DFT results

Formula	Functional	Remark	Result
individual Ti atom on the (100) surface of Ag	transition-state theory on r2SCAN+rVV10	this method missed its lab check on barriers; the prefactor is assumed, and may be tenfold off	rate per path of exchange with a surface atom (25 °C) 1400 s⁻¹; rate per path of exchange with a surface atom (100 °C) 110000 s⁻¹; rate per path of exchange with a surface atom (250 °C) 1.7e+07 s⁻¹; rate per path of exchange with a surface atom (400 °C) 2.9e+08 s⁻¹
lone V ad-atom on Al(100)	transition-state theory on PBEsol with r2SCAN+rVV10's prefactor	the same calculation in r2SCAN+rVV10 missed its lab check on barriers; the prefactor is assumed, and may be tenfold off; only a scale, as the barrier is under 3 kT	rate per path of exchange with a surface atom (400 °C) 3.1e+11 s⁻¹
individual Mn atom on the (100) surface of Au	transition-state theory on r2SCAN+rVV10	this method missed its lab check on barriers; the prefactor is assumed, and may be tenfold off	rate per path of exchange with a surface atom (25 °C) 6.2e+08 s⁻¹; rate per path of exchange with a surface atom (100 °C) 3.7e+09 s⁻¹; rate per path of exchange with a surface atom (250 °C) 2.8e+10 s⁻¹; rate per path of exchange with a surface atom (400 °C) 8.6e+10 s⁻¹
individual Co atom on the (100) surface of Pt	transition-state theory on PBEsol with r2SCAN+rVV10's prefactor	the same calculation in r2SCAN+rVV10 missed its lab check on barriers; the prefactor is assumed, and may be tenfold off	rate per path of exchange with a surface atom (25 °C) 150 s⁻¹; rate per path of exchange with a surface atom (100 °C) 19000 s⁻¹; rate per path of exchange with a surface atom (250 °C) 4.9e+06 s⁻¹; rate per path of exchange with a surface atom (400 °C) 1.1e+08 s⁻¹
single Ru adatom on the Ta(110) surface whose outermost layer is one-quarter Cu	transition-state theory on RPBE with r2SCAN+rVV10's prefactor	not checked against measurements; the added element's arrangement is assumed; the prefactor is assumed, and may be tenfold off	rate per path of exchange with a surface atom (25 °C) 0.035 s⁻¹; rate per path of exchange with a surface atom (100 °C) 23 s⁻¹; rate per path of exchange with a surface atom (250 °C) 36000 s⁻¹; rate per path of exchange with a surface atom (400 °C) 2.1e+06 s⁻¹
individual Mg atom on the (100) surface of Pd	transition-state theory on PBEsol	the same calculation in r2SCAN+rVV10 missed its lab check on barriers; the prefactor is assumed, and may be tenfold off	rate per path of exchange with a surface atom (25 °C) 1.7e-07 s⁻¹; rate per path of exchange with a surface atom (100 °C) 0.0014 s⁻¹; rate per path of exchange with a surface atom (250 °C) 40 s⁻¹; rate per path of exchange with a surface atom (400 °C) 12000 s⁻¹
individual Ag atom on the (110) surface of Cu	transition-state theory on r2SCAN+rVV10	this method missed its lab check on barriers; the prefactor is assumed, and may be tenfold off	rate per path of exchange with a surface atom (25 °C) 68000 s⁻¹; rate per path of exchange with a surface atom (100 °C) 2.1e+06 s⁻¹; rate per path of exchange with a surface atom (250 °C) 1e+08 s⁻¹; rate per path of exchange with a surface atom (400 °C) 8.9e+08 s⁻¹
isolated Mo adatom on Mo(110) with 0.25 ML of Ir substituted into the surface layer	transition-state theory on r2SCAN+rVV10	not checked against measurements; the added element's arrangement is assumed; the prefactor is assumed, and may be tenfold off	rate per path of exchange with a surface atom (25 °C) 1.5e-18 s⁻¹; rate per path of exchange with a surface atom (100 °C) 1.8e-12 s⁻¹; rate per path of exchange with a surface atom (250 °C) 1.6e-05 s⁻¹; rate per path of exchange with a surface atom (400 °C) 0.12 s⁻¹
a single W adatom on two layers of pseudomorphic Pt on Ir(111)	transition-state theory on r2SCAN+rVV10	not checked against measurements; the added element's arrangement is assumed; the prefactor is assumed, and may be tenfold off	rate per path of exchange with a surface atom (25 °C) 2.5 s⁻¹; rate per path of exchange with a surface atom (100 °C) 730 s⁻¹; rate per path of exchange with a surface atom (250 °C) 460000 s⁻¹; rate per path of exchange with a surface atom (400 °C) 1.6e+07 s⁻¹
a single Cu adatom on two layers of pseudomorphic Co on Rh(111)	transition-state theory on RPBE with PBEsol's prefactor	not checked against measurements; the adatom is metastable, as it's lower once it enters or rearranges the surface; the added element's arrangement is assumed; the prefactor is assumed, and may be tenfold off	rate per path of exchange with a surface atom (25 °C) 1.3 s⁻¹; rate per path of exchange with a surface atom (100 °C) 380 s⁻¹; rate per path of exchange with a surface atom (250 °C) 240000 s⁻¹; rate per path of exchange with a surface atom (400 °C) 8.8e+06 s⁻¹